Calculated properties

We ran r2SCAN meta-GGA on Hf2Zn in I4/mmm and found that its average frequency weighted by the Hf partial VDOS is 113 1/cm and its average frequency weighted by the Zn partial VDOS is 139 1/cm.
We ran r2SCAN+rVV10 on BaSrAs4 in Pm and found that its mean phonon frequency is 127 1/cm, its first-moment Debye temperature is 244 K, its largest gap in the phonon spectrum is 26 1/cm, its zero-point energy is 23.7 meV per atom and its constant-volume specific heat capacity at 298 K is 0.275 J/(g K).
When ordered Sr0.25Ca0.75F2 in Pm-3m is calculated with r2SCAN meta-GGA, the average frequency weighted by the Sr partial VDOS is 163 1/cm, the average frequency weighted by the Ca partial VDOS is 221 1/cm and the average frequency weighted by the F partial VDOS is 266 1/cm.
We ran r2SCAN+rVV10 on Cd2Ge2As3P in C2 and found that its average frequency weighted by the Cd partial VDOS is 101 1/cm, its average frequency weighted by the Ge partial VDOS is 189 1/cm, its average frequency weighted by the As partial VDOS is 176 1/cm and its average frequency weighted by the P partial VDOS is 292 1/cm.
When monoclinic neodymium aluminum borate in C2/c is calculated with r2SCAN meta-GGA, the average frequency weighted by the Nd partial VDOS is 136 1/cm, the average frequency weighted by the Al partial VDOS is 414 1/cm, the average frequency weighted by the B partial VDOS is 915 1/cm and the average frequency weighted by the O partial VDOS is 548 1/cm.
When ScAuSi in P-6m2 is calculated with r2SCAN meta-GGA, the average frequency weighted by the Sc partial VDOS is 201 1/cm, the average frequency weighted by the Au partial VDOS is 98 1/cm and the average frequency weighted by the Si partial VDOS is 283 1/cm.
We ran r2SCAN+rVV10 on InGa4Sb5 in R3m and found that its mean phonon frequency is 141 1/cm, its first-moment Debye temperature is 270 K, its largest gap in the phonon spectrum is 10 1/cm, its zero-point energy is 26.1 meV per atom and its constant-volume specific heat capacity at 298 K is 0.237 J/(g K).
When Ba3GeS5 in Pnma is calculated with r2SCAN+rVV10, the average frequency weighted by the Ba partial VDOS is 83 1/cm, the average frequency weighted by the Ge partial VDOS is 223 1/cm and the average frequency weighted by the S partial VDOS is 209 1/cm.
When Ag2CdSnS4 in Pm is calculated with r2SCAN+rVV10, the mean phonon frequency is 165 1/cm, the first-moment Debye temperature is 317 K, the largest gap in the phonon spectrum is 38 1/cm, the zero-point energy is 30.7 meV per atom and the constant-volume specific heat capacity at 298 K is 0.323 J/(g K).
When C54 titanium disilicide is calculated with r2SCAN meta-GGA, the average frequency weighted by the Ti partial VDOS is 282 1/cm and the average frequency weighted by the Si partial VDOS is 280 1/cm.
We ran r2SCAN+U on AlVAsO6 in P4_2nm and found that its average frequency weighted by the Al partial VDOS is 409 1/cm, its average frequency weighted by the V partial VDOS is 335 1/cm, its average frequency weighted by the As partial VDOS is 304 1/cm and its average frequency weighted by the O partial VDOS is 520 1/cm.
When CuGePS in R3m is calculated with r2SCAN meta-GGA, the mean phonon frequency is 230 1/cm, the first-moment Debye temperature is 441 K, the largest gap in the phonon spectrum is 28 1/cm, the zero-point energy is 42.8 meV per atom and the constant-volume specific heat capacity at 298 K is 0.444 J/(g K).
When cryolite-type sodium hexafluoroferrate(III) is calculated with r2SCAN+U, the average frequency weighted by the Na partial VDOS is 193 1/cm, the average frequency weighted by the Fe partial VDOS is 285 1/cm and the average frequency weighted by the F partial VDOS is 272 1/cm.
When Ca2ZnSbAs in P2_1/m is calculated with r2SCAN+rVV10, the average frequency weighted by the Ca partial VDOS is 157 1/cm, the average frequency weighted by the Zn partial VDOS is 139 1/cm, the average frequency weighted by the Sb partial VDOS is 99 1/cm and the average frequency weighted by the As partial VDOS is 153 1/cm.
We ran r2SCAN+U on Ca3Mo2Si3O12 in Ia-3d and found that its average frequency weighted by the Ca partial VDOS is 217 1/cm, its average frequency weighted by the Mo partial VDOS is 235 1/cm, its average frequency weighted by the Si partial VDOS is 578 1/cm and its average frequency weighted by the O partial VDOS is 491 1/cm.
When Sr9Ni7O21 in R-3c is calculated with r2SCAN+U, the average frequency weighted by the Sr partial VDOS is 141 1/cm, the average frequency weighted by the Ni partial VDOS is 310 1/cm and the average frequency weighted by the O partial VDOS is 415 1/cm.